[DFT-HSE06] Mg2Pb3S5 (space group R-3m): ΔEf = -0.91 eV per atom
[DFT-PBEsol] triclinic AuCuInGaTeSe3 (space group #1): ΔEf = -0.31 eV per atom
[SevenNet-l3i5 (machine-learned potential)] LaPtGe2As (space group I4mm) (remark: doubtful: it relaxed to a cell whose proportions differ from the given one's by over 8%): ΔEf = -0.74 eV per atom
[rSCAN] cubic barium zirconium titanium oxide Ba2ZrTiO6 (space group #225) (remark: doubtful: it includes the strain energy of another functional's geometry): ΔEf = -3.49 eV per atom
[vdW-DF] monoclinic In3AlSbAs3 (space group #8): ΔEf = -0.29 eV per atom
[rVV10] tetragonal Sc3ZnGa2 intermetallic (space group #123) (remark: doubtful: it includes the strain energy of another functional's geometry): ΔEf = -0.51 eV per atom
[r2SCAN+rVV10] tetragonal Na2MnGeS4 (space group #82): ΔEf = -1.07 eV per atom
[r2SCAN+rVV10] Sr2IrPtIn4 (space group Amm2): ΔEf = -0.66 eV per atom
[DFT (LDA)] trigonal strontium lead copper phosphide SrPbCu2P2 (space group #164) (remark: doubtful: it includes the strain energy of another functional's geometry): ΔEf = -0.45 eV per atom
[LAK] cubic potassium vanadium manganese fluoride K2VMnF6 (space group #225): ΔEf = -3.23 eV per atom
[PET-MAD-S 1.6+D3(BJ) (machine-learned potential)] orthorhombic ZnSnPAs (space group #24): ΔEf = -0.26 eV per atom
[PET-MAD-S 1.6 (machine-learned potential)] cubic scandium rhodium boride Sc2Rh6B (space group #225): ΔEf = -0.82 eV per atom